Calculated properties

α-NaAlO2 was studied in PBEsol, where its atomic volume equals 9.5 A^3/atom.

Within LDA, HfZrNb2Si2 [I4mm] is found to have a DOS near EF (about ±0.2 eV) of 0.452 states/eV per atom.

InAl3P2As2 [R3m] ((0001) biaxial strain, ε = +2%) was studied in r2SCAN (remark: without LO-TO splitting), where its highest Γ-point phonon frequency equals 447 cm⁻¹.

Within PET-OMAD-S (machine-learned potential), Mg2Zn3S3Te2 [R3m] is found to have a Voigt–Reuss–Hill shear modulus of 18.05 GPa, a modulus of elasticity (Hill average) of 48.67 GPa, an elastic constant C11 of 80.87 GPa, an elastic constant C12 of 40.25 GPa, an elastic constant C13 of 35.05 GPa and an elastic constant C33 of 98.53 GPa.